Calculated properties

BaCaTi2O6 in Amm2 by HSE06 -> high-frequency dielectric constant ε∞ 4.45, refractive index 2.11, birefringence magnitude 0.100, sub-bandgap reflectance 0.127, electronic polarizability 16.3 Å³ per formula unit
CaZr(AsO4)2 in I-4m2 by HSE06 -> high-frequency dielectric constant ε∞ 3.45, refractive index 1.86, birefringence magnitude 0.150, sub-bandgap reflectance 0.090, electronic polarizability 15.9 Å³ per formula unit
Rb4Fe2O5 in C2/c by HSE06 -> high-frequency dielectric constant ε∞ 3.01, refractive index 1.73, birefringence magnitude 0.177, sub-bandgap reflectance 0.072, electronic polarizability 21.0 Å³ per formula unit
orthorhombic GdVO3 by PBEsol+U -> high-frequency dielectric constant ε∞ 6.84, ionic contribution to the dielectric constant 13.3, refractive index 2.62, birefringence magnitude 0.128, sub-bandgap reflectance 0.200, electronic polarizability 8.94 Å³ per formula unit